compound, symmetry, system, observed, theory, remark, net moment [μB per atom]
Ni5Ag3, "Pmm2, #25", -, -, r2SCAN meta-GGA, -, 0.36
LaCr4Se8, R-3m, spins alternating (10-10) planes, -, HSEsol, -, 0.03
LaCo2, Fd-3m, spins alternating (001) planes, -, GGA-PBEsol, doubtful, 0.00
Co2NiPd, "P21/m, #11", with the lattice vectors of Co2NiCu, -, BEEF-vdW, -, 1.06
NdAuAl, "P-62m, #189", -, -, GGA-PBEsol, "doubtful: the run may have ended in a false, metastable or unconverged electronic or spin state", 1.16
C10H14N4NiO10, "P-1, #2", -, -, vdW-DF-cx, -, 0.05
UZn2Ge2, "I4/mmm, #139", -, -, r2SCAN meta-GGA, -, 0.50
NiCo5Ge3, "P63/mcm, #193", under 2 GPa pressure, -, r2SCAN meta-GGA, -, 0.29
H2Mn2O3, P-3m1, on the lattice of H2Zn2O3, -, rev-vdW-DF2, -, 1.38
Ca2CuF8, C2/m, +1% biaxial strain in the (010) plane, -, GGA-PBEsol, -, 0.09
Co8BC3, "C2/m, #12", magnetic ordering: ferromagnetic, -, HSE06 hybrid DFT, doubtful, 0.63
Fe3CoPt2, "P2/m, #10", "(010)-plane biaxial strain: -3.6%, cell clamped out of plane", -, GGA-PBEsol, -, 1.74
beta-manganese monoboride, -, parallel spins, MnB (Pnma): saturation moment per atom 0.96 μB, SOGGA, -, 0.87
Eu2H3Cl, "P-3m1, #164", "(0001)-plane biaxial strain: +2.4%, cell clamped out of plane", -, r2SCAN meta-GGA, -, 2.33
Mn6GaGe, "P4/mmm, #123", "(100) biaxial strain, ε = +2%", -, HSEsol, -, 1.01
Co2CuIn4, "C2/m, #12", -, -, GGA-PBEsol, -, 0.28
Ta4CoW5, "P4/mmm, #123", -, -, GGA-PBEsol, -, 0.15
Au2CoGeS4, "Pmn21, #31", -, -, HSE06 hybrid DFT, not the ground state, 0.38
Mn3FeB3C, "Pm, #6", "(001) biaxial strain, ε = +2.4%", -, TASK, -, 1.21
MgMn2B2, "I4/mmm, #139", -, -, TM, -, 0.20
NaFe2Sb2, "I4/mmm, #139", +1.6% axial strain in the [100] direction, -, AM05, -, 0.82
Sc2Fe2CoAl, "C2/m, #12", "(100)-plane biaxial strain: +2%, cell clamped out of plane", -, r2SCAN meta-GGA, -, 0.67
Li2CrBr4, "C2/m, #12", with the lattice vectors of Li2CrCl4, -, r2SCAN meta-GGA, -, 0.00
MnFePtNi, Pmmm, -, -, DFT-LDA, -, 0.00